Computed values

[ωB97M-V//r2SCAN+rVV10] surface-hydroxylated (1̄11)-oriented monoclinic HfO₂ carrying 2.3 terminally bound and 2.3 bridged OH per nm², reaction MoOCl4 → MoOCl3* + Cl*, slab cell with a surface area of 1.31 nm² (remark: r2SCAN+rVV10 missed its lab check on barriers; a higher saddle may lie on the way; a lower path may exist; other bonds change too): apparent barrier (transition state vs. separated reactants) = -2.13 eV
[r2SCAN+rVV10] amorphous Si3N4 with 4.3 NH2 and 4.3 NH per nm², carrying the product of N-H* + Ru(dmpd)2 → N-Ru(dmpd)* + Hdmpd, reaction Ru(dmpd)* + H2 → RuH(dmpd)* + H* (with that H on an atom that held the fragment), slab cell with a surface area of 1.16 nm² (remark: one patch of a glass that a learned potential made; the precursor's own reaction is doubtful; the slab has a lower form): H–N separation at the saddle point for the bond that forms = 1.42 Å, Ru–H separation at the saddle point for the bond that forms = 1.77 Å, transition-state distance of the cleaved H-H bond = 1.01 Å, lower bound on the magnitude of the imaginary vibrational frequency at the transition state = 1066 1/cm, ΔE_ZPE of the transition state with respect to the isolated reactants = 0.11 eV
[transition-state theory on rev-vdW-DF2//r2SCAN+rVV10] Si(100)-2×1 fully covered by H–Si–Si–NH₂ dimers with the same orientation along the row, MoO2Cl2 adsorbed, 1.18 nm² supercell, gas pressure 10 Pa (remark: not checked against measurements): log10(equilibrium coverage) of the molecularly adsorbed species at 250 °C, as a fraction of sites and with reactions neglected = -5.5
[RPBE//r2SCAN+rVV10] TiN(111), with a full layer of O in the places of the next N, and H on one O in three, carrying the product of O-H* + Ru(tmm)(CO)3 → O-Ru(CO)3(tmm·H)*, reaction Ru(CO)3(tmm·H)* + H2 → RuH(CO)3* + tmm·H2, slab cell with a surface area of 0.93 nm² (remark: not checked against measurements; other bonds change too; the precursor's own reaction is doubtful; the reference surface relaxed to a lower form): energy of the adsorbed products relative to the separated reactants = -1.10 eV, desorption energy of the gaseous by-product = 0.53 eV
[transition-state theory on ωB97M-V//r2SCAN+rVV10] cobaltocene-exposed amorphous SiO₂ (4.1 OH·nm⁻²) carrying O-Co(C₅H₅)* from reaction with O-H*, with CpH released, H2 adsorbed, 1.45 nm² supercell, gas pressure 10 Pa (remark: not checked against measurements; one patch of a glass that a learned potential made; the precursor's own reaction is doubtful; the slab has a lower form): log10(equilibrium coverage) of the molecularly adsorbed species at 250 °C, as a fraction of sites and with reactions neglected = -11.1
[transition-state theory on optB88-vdW//r2SCAN+rVV10] pristine W(110), reaction MoF6 → MoF5* + F* at a full inhibitor layer of butylphosphonic acid (bound by BuPO3H2 → PC4H10O3* + ½ H2; 5.4 per nm²), 1.48 nm² supercell, gas pressure 10 Pa (remark: not checked against measurements; each molecule is taken to wait as the bound ion; from a constrained structure, not a true saddle; the adsorbed precursor is ionized, so this holds only at about one per cell; the inhibitors move aside, over an unknown barrier; the product can fall back, so it assumes a further step that takes 1 s; the top may be a constrained point on the way into the layer; with estimated vibrations): log10 of the net rate per site in s⁻¹ at 250 °C, ignoring competing reactions = -16.4, log10 of the net rate per site in s⁻¹ at 400 °C, ignoring competing reactions = -13.0, log10 of the net rate per site in s⁻¹ at 550 °C, ignoring competing reactions = -11.2
[transition-state theory on rev-vdW-DF2//r2SCAN+rVV10] pristine Ru(0001), reaction [C8H17S]* + HfCp(NMe2)3 → NMe2* + [C8H17S]Hf(C5H5)(NMe2)2 (HfCp(NMe2)3 = (cyclopentadienyl)tris(dimethylamido)hafnium) at a full inhibitor layer of 1-octanethiol (bound by OctSH → C8H17S* + ½ H2; 5.7 per nm²), 1.57 nm² supercell, gas pressure 10 Pa (remark: not checked against measurements; from a constrained structure, not a true saddle; the final products' energy is unknown; with estimated vibrations): log10 of the net rate per site in s⁻¹ at 150 °C, ignoring competing reactions = -124.7, log10 of the net rate per site in s⁻¹ at 250 °C, ignoring competing reactions = -102.2, log10 of the net rate per site in s⁻¹ at 350 °C, ignoring competing reactions = -86.9
[r2SCAN+rVV10] Si0.5Ge0.5(100)-(2×1), with one Cl on each dimer atom, SiH3Cl adsorbed, 1.22 nm² cell (remark: one random arrangement of the alloy): d_min(Si_molecule–Cl_surface) = 3.62 Å
[r2SCAN+rVV10] bare Cu(111), tricarbonyl(trimethylenemethane)ruthenium adsorbed on a full inhibitor layer of p-toluidine (bound by toluidine → C7H8N* + ½ H2; 4.0 per nm²), less one molecule per cell,, 1.48 nm² cell (remark: not checked against measurements): energy change on adsorption of the intact molecule (negative if bound) = -0.63 eV
[transition-state theory on r2SCAN+rVV10] bare Co(0001), (2,4-dimethylpentadienyl)(ethylcyclopentadienyl)ruthenium adsorbed, 0.84 nm² cell (remark: a lower, reacted state exists): activation energy for molecular desorption from the Arrhenius equation at 250 °C = 1.19 eV, log10 of the desorption prefactor of the molecularly adsorbed species in s⁻¹ at 250 °C = 17.6, log10[k_des,mol (s⁻¹)] at 150 °C = 3.3, log10[k_des,mol (s⁻¹)] at 250 °C = 6.1, log10[k_des,mol (s⁻¹)] at 350 °C = 7.9, log10[k_des,mol (s⁻¹)] at 450 °C = 9.2
[transition-state theory on HSE06-D3(BJ)//r2SCAN+rVV10] amorphous Al2O3 with 7.2 OH per nm², WOCl4 adsorbed on a full inhibitor layer of (dimethylamino)trimethylsilane (bound by SiMe3(NMe2) + H* → SiC3H9* + C2H7N; 2.7 per nm²), 1.11 nm² cell (remark: not checked against measurements; one patch of a glass that a learned potential made; the slab has a lower form; with estimated vibrations): activation energy for molecular desorption from the Arrhenius equation at 400 °C = 0.74 eV, log10[k_des,mol (s⁻¹)] at 250 °C = 9.6, log10[k_des,mol (s⁻¹)] at 400 °C = 11.2, log10[k_des,mol (s⁻¹)] at 550 °C = 12.2
[transition-state theory on r2SCAN+rVV10] bare NiSi(010) surface, indexed in Pnma with b as the shortest axis, reaction Mo(CO)6 → Mo(CO)5* + CO*, 1.13 nm² supercell, gas pressure 10 Pa (remark: this method missed its lab check on sticking probabilities; a lower path may exist; the slab has a lower form): Arrhenius activation energy at 250 °C, relative to the adsorbed state = 1.23 eV, log10(A / s⁻¹) for the reaction from the adsorbed state at 250 °C = 14.9, base-10 logarithm of the unimolecular rate constant from the adsorbed state in s⁻¹ at 250 °C = 3.0, log10 of the back-reaction rate constant in s⁻¹ at 250 °C = -4.5, log10(forward TOF / s⁻¹) at 250 °C, without the back reaction = 1.7
[r2SCAN+rVV10] bare Mo(110), reaction MoO2Cl2 → MoO2Cl* + Cl* at a full inhibitor layer of (dimethylamino)dimethyl(octyl)silane (bound by SiMe2(nOct)(NMe2) → SiC12H28N* + ½ H2; 2.6 per nm²), 1.54 nm² cell (remark: not checked against measurements; other bonds change too; the inhibitors move aside, over an unknown barrier): energy of the adsorbed products relative to the separated reactants = -3.76 eV
[transition-state theory on r2SCAN+rVV10] disordered RuO2 layer on Ru(0001), with 3.8 OH per nm² (a model of ruthenium's native oxide), carrying the product of O-H* + Ru(tmm)(CO)3 → O-Ru(CO)3(tmm·H)*, reaction Ru(CO)3(tmm·H)* + H2 → RuH(CO)3(tmm·H)* + H* (with that H on an atom that held the fragment), 1.57 nm² cell, gas at 10 Pa (remark: not checked against measurements; one patch of a glass that a learned potential made; the product can fall back, so it assumes a further step that takes 1 s; the reference surface relaxed to a lower form; with estimated vibrations): log10 of the net rate per site in s⁻¹ at 150 °C, ignoring competing reactions = -16.4, log10 of the net rate per site in s⁻¹ at 250 °C, ignoring competing reactions = -15.3, log10 of the net rate per site in s⁻¹ at 350 °C, ignoring competing reactions = -14.7, log10 of the net rate per site in s⁻¹ at 450 °C, ignoring competing reactions = -14.2
[transition-state theory on r2SCAN+rVV10] hydroxylated wurtzite ZnO(0001), with 5.6 bridging OH per nm², reaction O-H* + Hf(NEtMe)4 → O-Hf(NEtMe)3* + HNEtMe (Hf(NEtMe)4 = tetrakis(ethylmethylamido)hafnium), 1.08 nm² cell, gas at 10 Pa (remark: this method missed its lab check on sticking probabilities; crowded by its periodic images; includes a rearrangement of the surface; other bonds change too; the polar slab has an unscreened field; with estimated vibrations): log10 of the net rate per site in s⁻¹ at 150 °C, ignoring competing reactions = 4.1, log10 of the net rate per site in s⁻¹ at 250 °C, ignoring competing reactions = 4.1, log10 of the net rate per site in s⁻¹ at 350 °C, ignoring competing reactions = 4.0, log10 of the net rate per site in s⁻¹ at 450 °C, ignoring competing reactions = 4.0
[transition-state theory on rev-vdW-DF2//r2SCAN+rVV10] pristine Pt(111), reaction MoO2Cl2 → MoO2Cl* + Cl* at a full inhibitor layer of pyridine (bound by pyridine → C5H4N* + ½ H2; 4.2 per nm²), less one molecule per cell,, 1.67 nm² supercell, gas pressure 10 Pa (remark: not checked against measurements; with estimated vibrations): Arrhenius activation energy at 400 °C, relative to the adsorbed state = 0.10 eV, base-10 logarithm of the unimolecular rate constant from the adsorbed state in s⁻¹ at 400 °C = 12.4, log10 of the back-reaction rate constant in s⁻¹ at 400 °C = 11.9, log10(forward TOF / s⁻¹) at 400 °C, without the back reaction = 4.2